## UCeTl2O6 (space group Fm-3m, No. 225)
r2SCAN results
average Bader volume of Tl: 25.5 Å^3
average Bader volume of Ce: 15.6 Å^3
average Bader volume of U: 13.9 Å^3
average Bader volume of O: 14.0 Å^3

## SnNiMg (space group F-43m, No. 216)
r2SCAN results
average Bader volume of Mg: 6.3 Å^3
average Bader volume of Ni: 21.0 Å^3
average Bader volume of Sn: 28.5 Å^3

## VBr2 (space group R-3m)
r²SCAN+U+rVV10 results
average Bader volume of V: 12.1 Å^3
average Bader volume of Br: 32.4 Å^3

## SrCuGaSi2 (space group I-4m2)
r2SCAN results
average Bader volume of Sr: 17.6 Å^3
average Bader volume of Cu: 15.9 Å^3
average Bader volume of Ga: 17.1 Å^3
average Bader volume of Si: 20.7 Å^3

## RhBiCl6 (space group C2, No. 5)
r²SCAN+rVV10 results
average Bader volume of Bi: 20.5 Å^3
average Bader volume of Rh: 13.2 Å^3
average Bader volume of Cl: 29.4 Å^3

## IrMg2 (space group I4/mcm, No. 140)
r2SCAN results
average Bader volume of Mg: 7.2 Å^3
average Bader volume of Ir: 41.4 Å^3

## FeNpC2 (space group Amm2, No. 38)
r2SCAN results
average Bader volume of Np: 18.4 Å^3
average Bader volume of Fe: 11.5 Å^3
average Bader volume of C: 10.2 Å^3

## TcFrF6 (space group R-3m, No. 166)
r2SCAN results
average Bader volume of Fr: 40.4 Å^3
average Bader volume of Tc: 9.2 Å^3
average Bader volume of F: 17.3 Å^3